* PtS [P4₂/m], bromine incorporated on the sulfur sublattice, in the growth limit that most favours this defect: r²SCAN with HSE06 band edges E_form at the VBM (q = +1) 1.10 eV, E_form at the VBM (q = 0) 2.31 eV
* (100)-oriented CsOH·3H₂O surface [P2₁/c], top layer 2 H, then OH, from the bulk band edges: HSE06 ionization potential 6.63 eV
* orthorhombic SiSe₂, arsenic incorporated on the silicon sublattice: r²SCAN+rVV10 with HSE06 band edges (+/0) charge transition level above the VBM 0.70 eV, (+/0) charge transition level below the CBM 1.92 eV, (0/-) charge transition level above the VBM 1.47 eV, (0/-) charge transition level below the CBM 1.15 eV
* CuAlSeS [Cc], (11-1) surface, ending in Cu over S and, on the other side, ending in Se over Al, Se and Al: r2SCAN average surface formation energy 0.53 J/m2, mean tensile surface stress τ (in-plane average) 0.0 N/m